First-principles data

1. Mg4In2N(110) in I41/amd, no. 141, d_slab = 7.7 Å: HSE06 calculated energy band gap 0.00 eV
2. Lu5ScZn5Si in Cmm2, no. 35: MACE-MPA-0 (machine-learned potential) transverse wave speed cT in a polycrystalline solid 1.934 km/s, Debye temperature ΘD from the average sound velocity 234.7 K
3. ScRu4Sn6(001) in I-42m, no. 121, d_slab = 14.6 Å: r2SCAN+D3(BJ) DOS within ~0.2 eV of EF 0.454 states/eV per atom
4. MgRhSi2 in Cmcm, no. 63: LDA (remark: doubtful: it includes the strain energy of another functional's geometry) ΔEf -0.58 eV atom⁻¹
5. CoFCl in P21/m, no. 11, sheet, 1-layer: rVV10 (remark: doubtful) mh* (harmonic average over directions) 5.834 mₑ
6. CaLaPdAu(110) in F-43m, no. 216, d_slab = 10.2 Å: r2SCAN E_surf 0.80 J m-2
7. RuNi2Al3 in P4/mmm, (101) surface, 8.4 Å film: PET-OMat-S (machine-learned potential) E_surf 2.31 J m-2
8. MgAg4Al2 in R-3m, (0001) surface, 20.8 Å film: r2SCAN DOS within ~0.2 eV of EF 0.260 states/eV per atom
9. Sr6Zn5Al in Cmmm, no. 65, Ba(Sr) (8-fold site), 8.33% Ba substitution: HSE06 DOS within ~0.4 eV of EF 0.612 states/eV per atom
10. Cu2InSi in P21/m, no. 11: MACE-MPA-0 (machine-learned potential) softest optical mode frequency at q = 0 (negative if unstable) 57.30 cm-1
11. gallium(II) sulfide in C2/m, no. 12, V(Ga) (q = 0) (site 1 of 3), S-rich case, periodic cell with 36 atoms: LDA (remark: doubtful: it includes the strain energy of another functional's geometry) E_f 1.93 eV
12. CoPdSi4 in R-3m, no. 166, V(Pd) (q = 0), calculated in a cell of 24 atoms: AM05 DOS within ~0.4 eV of EF 0.297 states/eV per atom
13. orthorhombic platinum silicide in Pnma, no. 62: HSE06 calculated energy band gap 0.00 eV; vs observed: band gap 0 eV (B31, a metal, no gap)
14. ordered CsCl0.75Br0.25(100) in I4/mmm, no. 139, d_slab = 3.5 Å: HSE06 mean NN distance 3.509 Å, distance between the top and bottom atomic planes of the slab 0.000 Å, separation of the closest pair of atoms 3.462 Å
15. RhAuCu2 in P4/mmm, no. 123: r2SCAN-L (remark: doubtful: it includes the strain energy of another functional's geometry) ΔEf 0.06 eV atom⁻¹
16. CdPbAsSb in Cc: PBEsol DOS within ~0.4 eV of EF 0.174 states/eV per atom